r2SCAN predicts that ordered Hf<sub>0.5</sub>Zr<sub>0.5</sub>Ir<sub>3</sub> [#123] has a states at Fermi level with spin-orbit coupling of 0.67 per eV per atom and a cohesive energy with spin-orbit coupling of 7.06 eV/atom.

r2SCAN predicts that As2 Bi1 Hf4 P1 [#187] has a states at Fermi level with spin-orbit coupling of 0.21 per eV per atom.

r2SCAN predicts that Sb4 V5 [#87] has a states at Fermi level with spin-orbit coupling of 0.32 per eV per atom.

r2SCAN gives Ga4 La3 Pt7 [#12] a states at Fermi level with spin-orbit coupling of 0.38 per eV per atom.